Relaxed structures from a DFT study of one Ar atom in amorphous SnO2

They can include metastable forms, forms that only their symmetry keeps from distorting, and reference structures, such as a clean host or a free molecule. Many lattices were held, and may come from another functional. Learned potentials proposed many of the starting structures, and made any amorphous part.

A cell of the film with one added Ar (1 Ar, 70 O and 35 Sn atoms), relaxed in r2SCAN+rVV10:
106
Lattice="10.9982 0.0395 -0.393 0.0413 11.0109 -0.1731 -0.3958 -0.1742 11.2457" pbc="T T T"
O 9.524 2.127 -0.08
O 4.256 10.895 -0.098
O 2.075 6.453 0.028
Sn 0.689 2.129 0.201
O 7.947 6.932 0.605
O 9.669 8.716 0.596
O 3.368 4.283 0.719
Sn 7.74 1.754 0.79
O 1.783 8.932 0.862
O 7.484 10.841 0.933
Sn 6.736 5.472 1
O 1.052 0.365 1.073
O 5.748 2.276 1.062
Sn 1.18 5.104 1.24
O 5.038 6.55 1.262
Sn 3.011 10.775 1.458
O 4.533 9.191 1.59
O 7.729 3.934 1.696
O 10.556 5.727 1.76
O 1.037 3.11 1.891
Sn 0.201 9.7 1.896
Sn 9.388 7.311 2.081
O 9.899 0.125 2.519
O 3.637 1.478 2.565
Sn 4.349 7.681 2.833
Sn 7.905 10.57 2.841
O 7.708 1.787 2.934
O 2.244 5.071 2.956
O 10.809 8.423 2.989
O 7.81 8.538 2.975
O 1.953 10.213 3.033
Sn 5.569 2.04 3.312
Sn 2.404 3.036 3.377
O 8.3 5.999 3.359
O 2.464 7.539 3.411
O 5.955 10.967 3.361
Sn 8.403 3.933 3.62
O 10.17 3.023 3.752
O 4.247 3.623 3.837
O 5.621 6.541 3.859
Sn 10.482 0.985 4.238
O 1.509 1.558 4.327
O 6.566 3.688 4.26
O 4.283 8.948 4.412
Sn 1.816 6.063 4.634
Sn 7.383 7.364 4.642
Sn 2.221 9.266 4.744
O 8.736 0.006 4.879
Sn 5.239 4.946 5.112
Sn 5.288 10.519 5.25
O 5.251 1.572 5.349
O 1.775 3.978 5.274
O -0.036 5.838 5.379
O 0.726 10.534 5.373
O 9.089 7.964 5.477
O 6.788 9.169 5.518
O 8.814 4.149 5.684
O 3.488 5.81 5.832
O 1.602 7.761 5.887
O 3.341 10.632 5.916
Sn -0.192 3.855 6.03
O 6.79 5.978 6.047
Sn 1.89 1.082 6.284
Sn 8.62 9.781 6.334
O -0.054 1.88 6.447
Sn -0.158 7.357 6.82
O 10.561 9.321 6.89
O 3.223 2.362 7.016
O 5.018 4.132 6.962
O 6.063 0.226 7.274
Sn 5.354 2.167 7.336
Sn 2.942 4.348 7.252
O 9.679 6.113 7.422
Sn 7.94 4.998 7.455
O 9.033 0.352 7.746
O 0.949 4.312 7.673
O 7.145 2.992 7.916
O 1.608 0.493 8.141
O 7.87 9.004 8.082
O 9.484 3.762 8.291
O 1.005 6.891 8.585
Sn 6.588 10.307 8.838
Sn -0.028 10.535 8.753
Sn 8.708 1.987 8.923
O 7.441 6.286 8.938
O 4.632 9.841 8.955
O 4.529 1.685 9.238
O 3.185 4.431 9.225
Sn -0.093 5.161 9.208
Sn 3.054 0.153 9.466
O 1.694 9.66 9.548
O 10.159 9.167 9.586
O -0.327 1.359 9.67
O 7.157 0.997 9.894
O 3.776 7.476 10.034
Sn 8.456 7.753 9.959
O 10.199 6.608 10.152
Sn 0.852 7.96 10.349
O 6.68 8.868 10.328
O 2.293 1.668 10.723
O 5.33 4.488 10.731
Ar 8.452 4.455 10.666
O 0.312 3.938 10.77
Sn 3.547 5.68 10.765
Sn 4.013 2.783 10.898
Sn 4.78 8.9 10.896

A cell of the film (70 O and 35 Sn atoms), relaxed in r2SCAN+rVV10:
105
Lattice="10.9982 0.0395 -0.393 0.0413 11.0109 -0.1731 -0.3958 -0.1742 11.2457" pbc="T T T"
O 9.519 2.352 -0.127
Sn 7.194 5.411 -0.069
O 4.33 10.717 -0.075
Sn 0.689 2.179 0.228
O 2.26 6.503 0.191
O 5.6 6.715 0.355
O 3.499 4.32 0.622
O 8.471 6.751 0.568
Sn 7.776 1.847 0.804
O 9.747 8.807 0.772
O 1.832 9.032 0.884
O 7.615 10.918 0.959
O 5.76 2.21 1.147
O 1.028 0.44 1.161
O 7.871 4.003 1.276
Sn 1.415 5.102 1.283
Sn 3.026 10.799 1.423
O 4.599 9.023 1.608
O 1.078 3.164 1.933
Sn 0.274 9.786 1.991
Sn 9.543 7.323 2.222
O 9.905 0.18 2.582
O 3.631 1.497 2.563
O 0.103 5.914 2.597
O 7.703 1.911 2.941
Sn 7.926 10.546 2.857
O 2.579 5.053 2.957
Sn 4.306 7.726 2.993
O 7.871 8.507 2.984
O 10.87 8.557 3.138
O 2.053 10.261 3.084
Sn 5.557 2.027 3.35
Sn 8.322 3.957 3.377
O 8.465 5.995 3.417
O 2.399 7.6 3.383
O 5.964 10.946 3.376
Sn 2.391 3.015 3.462
O 5.643 6.517 3.746
O 10.078 3.071 3.75
O 6.46 3.88 3.959
O 4.178 3.387 4.187
Sn 10.421 1.02 4.309
O 1.439 1.564 4.38
Sn 1.549 6.079 4.41
Sn 7.406 7.327 4.639
O 4.25 8.922 4.57
Sn 2.156 9.282 4.812
O 8.693 -0.001 4.92
Sn 5.178 4.958 5.097
O 10.816 5.905 5.06
O 1.585 4.05 5.184
Sn 5.307 10.518 5.321
O 5.488 1.55 5.414
O 0.692 10.562 5.447
O 9.074 7.976 5.509
O 6.785 9.14 5.542
Sn 10.651 3.922 5.618
O 8.66 4.09 5.739
O 3.392 5.807 5.682
O 1.511 7.715 5.85
O 3.333 10.706 5.924
O 6.729 6.011 6.079
Sn 1.841 1.109 6.346
Sn 8.593 9.765 6.394
O -0.13 1.91 6.487
O 3.187 2.447 6.926
Sn -0.21 7.333 6.891
O 5.004 4.167 6.969
O 10.539 9.313 6.952
Sn 2.822 4.428 7.116
O 6.033 0.185 7.376
Sn 5.309 2.182 7.369
Sn 7.864 4.905 7.494
O 0.799 4.312 7.644
O 9.513 6.172 7.568
O 9.004 0.322 7.834
O 7.112 2.941 7.967
O 1.638 0.536 8.215
O 7.897 8.927 8.167
O 9.352 3.826 8.554
O 0.947 6.863 8.593
Sn -0.022 10.534 8.799
Sn 6.615 10.251 8.934
Sn 8.688 1.98 9.002
O 4.695 9.698 8.993
O 2.983 4.6 9.059
O 4.463 1.621 9.227
Sn -0.154 5.161 9.258
O 7.461 5.893 9.331
Sn 3.121 0.041 9.493
O 1.694 9.669 9.535
O -0.324 1.355 9.711
O 10.259 9.144 9.684
O 7.156 0.972 9.969
O 3.389 7.575 9.951
Sn 8.667 7.845 10.179
O 10.337 6.608 10.282
O 5.326 4.156 10.357
Sn 1.089 7.925 10.373
O 6.756 8.79 10.432
Sn 3.629 5.656 10.575
O 0.382 3.985 10.83
O 2.343 1.552 10.859
Sn 4.805 8.596 10.91
Sn 4.066 2.65 10.989
